First-principles data

Crystal, Functional, Minimum Si-Si separation [Å]
the Σ65 (740)[001] symmetric tilt grain boundary in diamond-cubic Si, DFT-r2SCAN, 2.29